Pb2NaO6I [P2_1/c], substitutional F impurity at the O site (site 3 of 3), 1 out of 24
functional: DFT-PBEsol
substitution energy: -0.66 eV

NiCs2Cl5(100) [I4mm], film 18.0 angstroms in thickness
functional: DFT (r2SCAN)
surface energy γ: 0.14 J m⁻²

Zr3N2 [Immm], neutral Zr vacancy (site 1 of 2), 35-atom cell, Zr-rich
functional: PET-MAD-S 1.6 (machine-learned potential)
defect formation energy: 3.94 eV

LaB8 [P6/mmm]
functional: DFT (r2SCAN)
ρ_calc: 2.700 g/cc
mean nearest-neighbour distance: 1.819 angstrom
length of lattice vector a: 5.845 angstrom
lattice constant c: 4.686 angstrom
average distance from B to its 3 nearest neighbors: 1.687 angstrom

V2HfP [Cmcm], neutral interstitial B, 24-atom simulation cell
functional: DFT (r2SCAN)
density of states within about 0.4 eV of the Fermi energy: 0.498 states/eV per atom

SnAuNiSb [P3m1]
functional: DFT (LDA)
remark: doubtful: it includes the strain energy of another functional's geometry
formation energy from the elements: -0.12 eV per atom

Pb2SrTe3 [C2/m], substitutional Sn impurity at the Pb site, 1 out of 10
functional: r2SCAN+rVV10
substitution energy: 0.52 eV

Al4Cu2NiRu [Amm2]
functional: HISS
density of states within about 0.4 eV of the Fermi energy: 0.208 states/eV per atom

V2CaO5 [P2_1/m], substitutional Hf impurity at the Ca site, 1 out of 4
functional: DFT (r2SCAN)
length of lattice vector a: 4.841 angstrom
lattice parameter b: 3.541 angstrom
lattice constant c: 11.33 angstrom
⟨d⟩ from the doped site to its 8 NNs: 2.242 angstrom
per-atom volume change ΔV/V_0: -2.499 %

Pt3LaSb(100) [I4mm], film 12.5 angstroms in thickness
functional: DFT (r2SCAN)
density of states within about 0.2 eV of the Fermi energy: 0.514 states/eV per atom

Bf-TiB(100), film 4.9 angstroms in thickness
functional: HSEsol
calculated E_g: 0.00 eV
expt.: bulk TiB (Pnma): band gap 0 eV (a metal, no gap)

Zn4Ba3Ge2(110) [C2/m], film 4.1 angstroms in thickness
functional: DFT (r2SCAN)
mean nearest-neighbour distance: 2.750 angstrom
distance between the top and bottom atomic planes of the slab: 4.006 angstrom
shortest interatomic distance d_min: 2.463 angstrom

FeRbO6I(11-20) [P312], film 5.0 angstroms in thickness
functional: DFT-PBEsol
EA: 5.93 eV

WNbTaSi6(100) [Fmm2], film 9.2 angstroms in thickness
functional: r2SCAN+D3(BJ)-ATM+SOC
workfunction: 4.05 eV

VB3(001) [C2/m], film 11.0 angstroms in thickness
functional: DFT (r2SCAN)
workfunction: 4.38 eV

AsOF [P2_1/c], substitutional P impurity at the O site, x_P = 25%
functional: HSE06+D3(BJ)
calculated highest occupied to lowest unoccupied eigenvalue gap: 0.000 eV

RbCsO(11-20) [R3m], film 6.2 angstroms in thickness
functional: DFT-PBEsol
surface energy γ: 0.26 J m⁻²

Mo2WNbSi8 [I4/mmm], neutral W-on-Mo antisite defect, pure-element reservoirs, 24-atom supercell
functional: PET-OMat-S (machine-learned potential)
defect formation energy: 0.46 eV

La2BiO2 [I4/mmm]
functional: DFT (r2SCAN)
density of states within about 0.4 eV of the Fermi energy: 0.156 states/eV per atom

In7Au2Ba3 [R-3m]
functional: TASK
density of states within about 0.4 eV of the Fermi energy: 0.423 states/eV per atom

V4MoPt5 [P4/mmm], (110) surface, 7.6 Å film
functional: DFT (r2SCAN)
mean nearest-neighbour distance: 2.594 angstrom
distance between the top and bottom atomic planes of the slab: 5.620 angstrom
shortest interatomic distance d_min: 2.512 angstrom

Zn4CdMgO6(100) [C2/m], film 13.0 angstroms in thickness
functional: hybrid DFT (HSE06)
calculated minimum direct energy gap: 2.313 eV

CrB-type NiB
functional: rMS-RPBEl
density of states within about 0.4 eV of the Fermi energy: 0.298 states/eV per atom

InSbSe [Cm], freestanding sheet, 1 layer thick
functional: r2SCAN+rVV10
remark: doubtful
VBM depth below vacuum: 5.44 eV

AlAuV4B2 [Amm2]
functional: DFT-PBEsol
volume per atom: 12.4 Å³ per atom

IrPbNaH6(110) [F-43m], film 10.4 angstroms in thickness
functional: HISS
remark: doubtful: it includes the strain energy of another functional's geometry
surface energy γ: 0.24 J m⁻²

MgNa3HP2O8 [P-1], substitutional Si impurity at the P site, 1 out of 6
functional: DFT-PBEsol
net magnetic moment of the simulation cell (spin only): 0.998 Bohr magnetons
largest on-site spin moment: 0.217 Bohr magnetons

D022 Pt3V [I4/mmm], substitutional Sn impurity at the vanadium site, 1 out of 9
functional: DFT (r2SCAN)
remark: doubtful: two programs disagree under PBEsol
net magnetic moment of the simulation cell (spin only): 7.623 Bohr magnetons

AgBS2 [I-42d]
functional: DFT (r2SCAN)
remark: doubtful
m_h* (harmonic average over directions): 0.814 m₀

ZrS2I2 [P-1], neutral S-site vacancy (site 1 of 2), 30-atom simulation cell
functional: GW (G0W0@r2SCAN)
calculated widest band gap in the vicinity of the Fermi level: 2.501 eV
calculated highest occupied to lowest unoccupied eigenvalue gap: 2.501 eV

SnPbO3(100) [C2/m], film 18.8 angstroms in thickness
functional: hybrid DFT (HSE06)
VBM depth below vacuum: 7.16 eV

Cd6Zn3HgSe2Te8 [Pm]
functional: DFT-PBEsol
mixing energy relative to Cd3Hg2SeTe4 and Cd3Zn2SeTe4 in the R3m structure: 0.717 meV per atom